Calculations on F on the Te site in Cu2CdGeTeSe3 [Cm] with r2SCAN+rVV10 with HSE06 band edges yield a transition level above valence band (+1/-1) of 0.57 eV and a transition level below conduction band (+1/-1) of 0.22 eV.
With r2SCAN+rVV10 with HSE06 band edges, we obtain for V on Sn's site in Ag2CdSnSe3S [Cm] (in the growth that favours it most) a formation energy with Fermi level in mid gap of 1.38 eV.
Calculations on Ca on Hf's site next to Ca on Hf's site in monoclinic HfO2 [P21/c] with PBE0 (remark: the host may rearrange around Ca_Hf–Ca_Hf(-2)) yield a transition level above valence band (-2/-4) of 2.45 eV.
With r2SCAN, we obtain for the (100) facet of barium tantalum oxide (Ba2TaO5) [Pnma] (outermost layer BaO2, subsurface O, Ta and Ba, from the bulk band edges) an ionization potential of 5.67 eV.
Calculations on the (0001) facet of zirconium carbide (Zr5C4) [R-3m] (outermost layer Zr, subsurface C) with r2SCAN yield a tensile surface stress averaged over directions of 0.9 N/m.
With r2SCAN+rVV10, we obtain for indium tin sulfide (In2Sn2S5) [C2/m] an energy above hull of 85 meV/atom, a cohesive energy of 3.64 eV/atom, a density of 4.62 g/cm³ and a formation energy with spin-orbit coupling of -0.570 eV/atom.
Calculations on the (11-23) surface of CaZn3(CO3)4 [R32] (ending in half a plane of O over C (out of ZnC2), Ca, half a plane of O, O, O, half a plane of Zn, C, 2 O, 2 O (out of 3 O) and ZnC2, from the bulk band edges) with r2SCAN yield an ionization potential of 6.40 eV.
With r2SCAN, we obtain for the (0001) facet of Y-Pd-Ag-Ga compound Y4PdAg2Ga [R-3m] (outermost layer a half-occupied layer of Ag, subsurface Y) a work function of 3.08 eV.
Calculations on the (20-1) facet of barium calcium nickel carbide (Ba2Ca2Ni3C5) [C2/m] (outermost layer NiC, subsurface Ba) with r2SCAN yield a work function of 3.28 eV.
Calculations on Cu2HgSiTe2Se2(010) surface [Fmm2] (outermost layer a half-occupied layer of Cu, subsurface Te, from the bulk band edges) with r2SCAN+rVV10 yield an ionization potential of 5.24 eV.
Calculations on Co on the Hf site in rubidium lithium hafnium sulfide (RbLiHfS3) [Cmcm] with r2SCAN with HSE06 band edges yield an emission width at 300 K (electron capture at charge -1) of 0.49 eV.
Calculations on Nd on Ag's site in AgZnVO4 [I-4] with r2SCAN with HSE06 band edges (remark: further charges may be stable) yield a unpaired electrons outside 4f shells (charge +2) of 0.00, a unpaired electrons outside 4f shells (charge +1) of 1 and a unpaired electrons outside 4f shells (charge 0) of 2.
Calculations on stannic selenite(011) surface [P2_1/c] (outermost layer O, subsurface Se and O) with r2SCAN yield a surface energy of 0.62 J/m².
Calculations on a statistically disordered mixed crystal of ZnCrFeO4 [Fd-3m] with r2SCAN+U yield a mean nearest neighbour distances (Cr–O) of 2.00 Å and a mean nearest neighbour distances (Fe–O) of 2.03 Å.
Calculations on N on the Se site in CdIn4P4Se [R3m] with r2SCAN+rVV10 with HSE06 band edges yield a transition level above valence band (0/-1) of 0.06 eV and a transition level below conduction band (0/-1) of 1.19 eV.
With r2SCAN, we obtain for magnesium vanadium oxide (Mg2V4O9) [C2/c] a magnetisation of 0.47 T and a spin polarisation at Fermi level of 100 %.